DFT results

| Crystal | Case | Theory | Remark | Work function of the uncoated surface [eV] |
|---|---|---|---|---|
| bare Cu(111) | ordered monolayer of the thiol C6H5F9S (R-SH → RS* + ½ H2, R = 1H,1H,2H,2H-perfluorohexyl), 3.64 molecules per nm², 2 per cell | BEEF-vdW on rev-vdW-DF2 geometries | not checked against measurements | 4.97 |